Calculated properties

| Compound | Symmetry | Method | Result |
|---|---|---|---|
| NiO3Sc | Cmcm, #63 | r2SCAN+U | ΔE_f -2.34 eV atom⁻¹ |
| Fe4MnO8Zn | F-43m, #216 | r2SCAN+U | average volume per atom 10.9 A^3/atom |
| W2HI5 | Amm2 | r2SCAN+U+rVV10 | density 5.94 g/cc; energy above the lowest-energy combination of other phases 136 meV per atom |
| AcIr2Ge2 | I4/mmm | DFT-r2SCAN | average volume per atom 19.8 A^3/atom |